scandium indium aluminum oxide ScInAl₂O₆ (R3), under biaxial strain of -2% in the (0001) plane | PET-OMAD-S (machine-learned potential) | ΔE vs. the undeformed cell 11.78 meV atom⁻¹ | half-trace of the in-plane stress tensor (compression negative) -9.693 GPa
LiSbO₂ (P4mm), uniaxially strained by +0.8% along [110] | rev-vdW-DF2 | ΔE vs. the undeformed cell 0.565 meV atom⁻¹ | longitudinal stress in uniaxial tension (+) or compression (−) 1.443 GPa
Zr3Nb3C2N4 (P4mm), +1.5% biaxial strain in the (001) plane | PET-MAD-S 1.6 (machine-learned potential) | ΔE vs. the undeformed cell 8.402 meV atom⁻¹ | half-trace of the in-plane stress tensor (compression negative) 7.491 GPa
BiSn intermetallic (Fm-3m), uniaxially strained by +2% along [110] | RPBE | ΔE vs. the undeformed cell 0.792 meV atom⁻¹ | longitudinal stress in uniaxial tension (+) or compression (−) 0.420 GPa
C15 Au₂Pb, under biaxial strain of +1.2% in the (110) plane | DFT-LDA | ΔE vs. the undeformed cell 2.886 meV atom⁻¹ | half-trace of the in-plane stress tensor (compression negative) 1.878 GPa
δ-tungsten mononitride, uniaxial strain ∥ [1-100]: +3.6%, transverse dimensions constant | DFT (PBEsol) (remark: doubtful) | ΔE vs. the undeformed cell 26.24 meV atom⁻¹
magnesium oxide (MgO) (R-3m), +1.5% equibiaxial strain in (0001), other strain components zero | PET-MAD-S 1.6 (machine-learned potential) | ΔE vs. the undeformed cell 5.353 meV atom⁻¹ | half-trace of the in-plane stress tensor (compression negative) 5.899 GPa
niobium arsenide (NbAs) (I4₁md), under biaxial strain of +2% in the (110) plane | PW91 | ΔE vs. the undeformed cell 14.95 meV atom⁻¹ | half-trace of the in-plane stress tensor (compression negative) 6.691 GPa